DFT results

According to r2SCAN, Ni on Co's site near Co on Si's site in CoSi2 (cobalt silicide) (space group Fm-3m) (remark: not checked against measurements) has a formation energy relative to that of Ni on Si's site of -0.29 eV.